Calculated properties

Within r2SCAN+D4, triclinic C$_6$H$_6$Ga$_2$F$_2$O$_4$ (No. 2) (remark: doubtful) is found to have an orientationally averaged effective hole mass (harmonic average) of 1.911 mₑ. tetragonal carbon ditelluride (CTe$_2$) (No. 136) was studied in r2SCAN+rVV10+SOC, where its orientationally averaged effective hole mass (harmonic average) equals 0.508 mₑ.